Computed values

Cd2SnGeP4 [I-4] by r2SCAN meta-GGA -> shear modulus G 35 GPa, E-modulus 89 GPa
NbWSi4 [P4/mmm] by r2SCAN meta-GGA -> shear modulus G 177 GPa, E-modulus 414 GPa
Mn4Zn3CdS8 [Cmm2, No. 35] by r2SCAN meta-GGA -> shear modulus G 23 GPa, E-modulus 62 GPa
Ag2GeO3 [P42/n, No. 86] by r²SCAN+rVV10 -> shear modulus G 17 GPa, E-modulus 49 GPa
Sc4Sb3Te [Cmmm, No. 65] by r²SCAN+rVV10 -> shear modulus G 44 GPa, E-modulus 110 GPa
Bi4Ra3O12 [P4/mmm, No. 123] by r2SCAN meta-GGA -> shear modulus G 66 GPa, E-modulus 168 GPa
GaBa3N3 [P63/m, No. 176] by r2SCAN meta-GGA -> shear modulus G 22 GPa, E-modulus 57 GPa
Os2Th [Fd-3m, No. 227] by r2SCAN meta-GGA -> shear modulus G 29 GPa, E-modulus 83 GPa
Zr3Ba4TeO12 [Im-3m, No. 229] by r2SCAN meta-GGA -> shear modulus G 88 GPa, E-modulus 222 GPa
SrCoN [P4/mmm] by r2SCAN meta-GGA -> shear modulus G 51 GPa, E-modulus 129 GPa
BiLaBaTe [P4/mmm, No. 123] by r2SCAN meta-GGA -> shear modulus G 24 GPa, E-modulus 60 GPa
Sc6Si10O29 [P-1] by r2SCAN meta-GGA -> shear modulus G 69 GPa, E-modulus 177 GPa